| crystal | space group | functional | CIE 1976 lightness | CIELAB a* | b* | CIELAB chroma C* |
|---|---|---|---|---|---|---|
| Ca2SnBi | P4/mmm, tetragonal | r2SCAN+rVV10 | 78 | 11 | 14 | 18 |
| BaZnSb2 | I4/mmm, tetragonal | r2SCAN+rVV10 | 62 | 2 | -16 | 16 |
| NpNi2Ge2 | I4/mmm, tetragonal | r2SCAN meta-GGA | 71 | 1 | 4 | 5 |
| NbCo5 | F-43m | r2SCAN meta-GGA | 79 | 1 | 0.00 | 1 |
| Y5Ga2Ge | I4/mcm, tetragonal | r2SCAN meta-GGA | 72 | 8 | 9 | 12 |
| ZrNiRhAu | Pmmm | r2SCAN meta-GGA | 83 | 0.00 | -1 | 1 |
| Sc2Ir3Si5 | Ibam, orthorhombic | r2SCAN meta-GGA | 71 | 3 | -2 | 3 |
| Cu2RuGa | P4/mmm, tetragonal | r2SCAN meta-GGA | 78 | 1 | 8 | 8 |
| SrLaPd2As2 | P-3m1, trigonal | r2SCAN meta-GGA | 68 | -3 | 5 | 6 |
| LaAgGa2 | Pnma, orthorhombic | r2SCAN meta-GGA | 82 | 1 | -2 | 2 |
| TiMo7 | P4/mmm, tetragonal | r2SCAN meta-GGA | 82 | 0.00 | 3 | 3 |
| Cu3SF2 | Imm2, orthorhombic | r2SCAN meta-GGA | 60 | 3 | 15 | 16 |
| BaAg2Ge2 | I4/mmm, tetragonal | r2SCAN meta-GGA | 71 | -1 | 0.00 | 1 |
| YTa2Al4 | I4/mmm, tetragonal | r2SCAN meta-GGA | 76 | 2 | -4 | 4 |
| SrZrPt2Ga2 | P-3m1, trigonal | r2SCAN meta-GGA | 72 | -3 | -7 | 7 |
| Nb15Rh | Pm-3m, cubic | r2SCAN meta-GGA | 83 | 2 | 3 | 3 |
| Sc2TiGa9 | P4/mmm, tetragonal | r2SCAN meta-GGA | 85 | -2 | 3 | 3 |
| BiNi2Te3 | P-3m1 | r2SCAN+rVV10 | 83 | 0.00 | 5 | 5 |
| SrPd3Zn9 | C2/m | r2SCAN meta-GGA | 87 | 0.00 | 8 | 8 |
| LaSc2Al | P4/mmm, tetragonal | r2SCAN meta-GGA | 83 | 1 | -2 | 2 |
| Sr3PdAl3Si2 | P-62m, hexagonal | r2SCAN meta-GGA | 79 | -2 | 7 | 7 |
| CaPd6Sn | P-6m2, hexagonal | r2SCAN meta-GGA | 81 | -1 | 8 | 8 |
| Ba2RhPdGe | P4/nmm, tetragonal | r2SCAN meta-GGA | 69 | 4 | -1 | 4 |
| La4NiIn12 | Im-3m, cubic | r2SCAN meta-GGA | 87 | -1 | 4 | 4 |